## 0.25 ML O(hcp)-(2×2)/Ru(0001) + 7.9 Cl(ads) per nm², 1.01 nm² cell
r²SCAN+rVV10 results
remark: from a provisional projection
ICOHP before modification, averaged over the intact back bonds to the O and Ru neighbors of surface Ru that goes on to bind 1 added Cl: -1.64 eV
modified-surface average ICOHP of uncleaved back bonds to oxygen and ruthenium, for surface ruthenium bound to 1 of the introduced chlorine atoms: -1.59 eV

## Mg at the Σ5 (210)[001] symmetric tilt grain boundary of Cu (fcc), substituting for Cu, 7.0 solute atoms per nm²
DFT (r2SCAN) results
minimum Mg-Cu internuclear distance: 2.68 angstrom
net atomic charge of the Mg solute from Bader analysis: 1.58 e
expansion normal to the boundary relative to the clean boundary: 0.47 angstrom